First-principles data

r2SCAN+D3(BJ) predicts that orthorhombic C₃N (Cmmm) has a unit cell dimension a of 4.254 Å, a unit cell dimension b of 7.362 Å and a c lattice constant of 6.398 Å. DFT-r2SCAN gives a V_{Sn}⁰ center in orthorhombic Y₅Rh₂Sn (Fmmm) (supercell size: 32 atoms) an average nearest-neighbor outward relaxation at the defect site of 0.032 Å and a largest host-atom relaxation distance of 0.107 Å.